First-principles data

ordered Ba₀.₅Sr₀.₅Al₂O₄ [P1, triclinic] was studied in PBEsol, where its polycrystalline shear modulus in the Voigt-Reuss-Hill approximation equals 41.57 GPa, its E_VRH equals 106.4 GPa, its frequency of the highest optical mode at Γ in the computed cell equals 908.3 cm⁻¹, its VRH Poisson's ratio equals 0.280, its longitudinal sound velocity vl (polycrystalline) equals 5.961 km/s and its aggregate shear-wave velocity VS equals 3.296 km/s.